Computed values

Calculations on an In atom (neighbours O at 2.13, 2.13, 2.15, 2.15, 2.24 and 2.44 Å; nearest metal Zn at 3.02 Å; 4.35 Å from the defect) at an O vacancy holding one H (charge 0; as H on metal; the missing O was bonded to 1 In, 1 Ga and 1 Zn; nearest metals Ga at 1.9 Å, Zn at 2.0 Å, In at 2.1 Å, In at 3.2 Å and In at 3.2 Å) in amorphous In-Ga-Zn oxide (In:Ga:Zn = 2:3:1) with HSE06 on r2SCAN geometries (remark: a learned potential made the glass; it may ionize in a larger cell; this form is never the stable one in HSE06) yield a net s spin on the atom (in its PAW sphere) of 0.007 electrons, a net p spin on the atom (in its PAW sphere) of 0.000 electrons and a net d spin on the atom (in its PAW sphere) of 0.001 electrons.